DFT results

Q: What does HSE06 with spin–orbit coupling give for the junction between Ge and Si0.9375Sn0.0625, strained to Ge (001)?
A: The CBO (Si0.9375Sn0.0625 − Ge) is -0.634 eV, the VBO (Ge − Si0.9375Sn0.0625) is 0.463 eV, the calculated bandgap of Ge is 0.716 eV and the calculated bandgap of Si0.9375Sn0.0625 is 0.545 eV.

Q: What does a dielectric-dependent hybrid with spin–orbit coupling give for SrTiO3/SrHf0.5Ti0.5O3 on SrHf0.5Ti0.5O3(001) (remark: this method failed a lab check: barrier for electrons)?
A: The CBO (SrHf0.5Ti0.5O3 − SrTiO3) is 0.815 eV.

As measured, the interface of Si with Si0.75Ge0.25 has a conduction band offset of 0 eV (in size, film, strained, on unstrained Si (y = 0), error 60 meV, in situ x-ray photoemission). As measured, the interface of Si0.75Ge0.25 with Si has a valence band offset of 0.13 eV (Si0.75Ge0.25's edge is the higher).
Q: What does HSE06 with spin–orbit coupling give for the junction between Si and Si0.75Ge0.25, strained to Si (001)?
A: The CBO (Si0.75Ge0.25 − Si) is 0.077 eV, the VBO (Si − Si0.75Ge0.25) is -0.264 eV, the calculated bandgap of Si is 1.123 eV and the calculated bandgap of Si0.75Ge0.25 is 0.935 eV.

Task: estimate the HSE06 with spin–orbit coupling result for the junction between AlAs and Al0.875Ga0.125As, strained to GaAs (001).
Answer: CBO (Al0.875Ga0.125As − AlAs) 0.071 eV, VBO (AlAs − Al0.875Ga0.125As) -0.077 eV, calculated bandgap of AlAs 1.971 eV and calculated bandgap of Al0.875Ga0.125As 1.965 eV

Task: estimate the HSE06 with spin–orbit coupling result for the junction between AlP and Al0.8125Ga0.1875P, strained to Al0.8125Ga0.1875P (001).
Answer: CBO (Al0.8125Ga0.1875P − AlP) 0.112 eV, VBO (AlP − Al0.8125Ga0.1875P) -0.109 eV, calculated bandgap of AlP 2.242 eV and calculated bandgap of Al0.8125Ga0.1875P 2.245 eV

Q: What does HSE06 with spin–orbit coupling give for the junction between In0.5Ga0.5P0.375Sb0.625 and In0.9375Al0.0625P0.75Sb0.25, strained to GaAs0.1875Sb0.8125 (001)?
A: The CBO (In0.9375Al0.0625P0.75Sb0.25 − In0.5Ga0.5P0.375Sb0.625) is -0.190 eV, the VBO (In0.5Ga0.5P0.375Sb0.625 − In0.9375Al0.0625P0.75Sb0.25) is 0.395 eV, the calculated bandgap of In0.5Ga0.5P0.375Sb0.625 is 0.615 eV and the calculated bandgap of In0.9375Al0.0625P0.75Sb0.25 is 0.820 eV.

Q: What does HSE06 with spin–orbit coupling give for the junction between Al0.0625Ga0.9375As0.9375Sb0.0625 and AlAs0.875Sb0.125, strained to GaAs (001)?
A: The CBO (AlAs0.875Sb0.125 − Al0.0625Ga0.9375As0.9375Sb0.0625) is 0.019 eV, the VBO (Al0.0625Ga0.9375As0.9375Sb0.0625 − AlAs0.875Sb0.125) is 0.379 eV, the calculated bandgap of Al0.0625Ga0.9375As0.9375Sb0.0625 is 1.226 eV and the calculated bandgap of AlAs0.875Sb0.125 is 1.624 eV.

Task: estimate the HSE06 with spin–orbit coupling result for the junction between Al0.125Ga0.875As and In0.375Ga0.625P, strained to GaAs (001).
Answer: CBO (In0.375Ga0.625P − Al0.125Ga0.875As) 0.153 eV, VBO (Al0.125Ga0.875As − In0.375Ga0.625P) 0.359 eV, calculated bandgap of Al0.125Ga0.875As 1.439 eV and calculated bandgap of In0.375Ga0.625P 1.951 eV

Q: What does HSE06 with spin–orbit coupling give for the junction between Al0.8125Ga0.1875P and GaP, strained to GaP (110)?
A: The CBO (GaP − Al0.8125Ga0.1875P) is 0.495 eV, the VBO (Al0.8125Ga0.1875P − GaP) is -0.473 eV, the calculated bandgap of Al0.8125Ga0.1875P is 2.195 eV and the calculated bandgap of GaP is 2.218 eV.

Q: What does HSE06 with spin–orbit coupling give for the junction between AlAs0.375Sb0.625 and InAs, strained to AlAs0.3125Sb0.6875 (001)?
A: The CBO (InAs − AlAs0.375Sb0.625) is -1.139 eV, the VBO (AlAs0.375Sb0.625 − InAs) is 0.001 eV, the calculated bandgap of AlAs0.375Sb0.625 is 1.450 eV and the calculated bandgap of InAs is 0.312 eV.

Task: estimate the a dielectric-dependent hybrid with spin–orbit coupling result for the junction between β-Al0.25In0.5Ga1.25O3 and β-Al0.25In0.25Ga1.5O3, strained to β-In0.5Ga1.5O3 (010).
Answer: CBO (β-Al0.25In0.25Ga1.5O3 − β-Al0.25In0.5Ga1.25O3) 0.164 eV, calculated bandgap of β-Al0.25In0.5Ga1.25O3 4.519 eV and calculated bandgap of β-Al0.25In0.25Ga1.5O3 4.742 eV

Q: What does HSE06 with spin–orbit coupling give for the junction between In0.8125Ga0.1875As0.9375P0.0625 and InAs, strained to GaSb (001)?
A: The CBO (InAs − In0.8125Ga0.1875As0.9375P0.0625) is -0.035 eV, the VBO (In0.8125Ga0.1875As0.9375P0.0625 − InAs) is 0.056 eV, the calculated bandgap of In0.8125Ga0.1875As0.9375P0.0625 is 0.242 eV and the calculated bandgap of InAs is 0.263 eV.